DFT results

compound	space group	case	theory	result
ZrSeHI	R3m, No. 160	freestanding sheet, layer number N = 1	r2SCAN+D3(BJ)	vertical distance between the top and bottom atoms 3.820 Å; length of lattice vector a 3.692 Å
Zr4Co7Ge3Si3	R3m, No. 160	neutral silicon on the cobalt site (6-fold site), 34-atom supercell, referenced to the pure elements	GGA-PBEsol	E_form 2.85 eV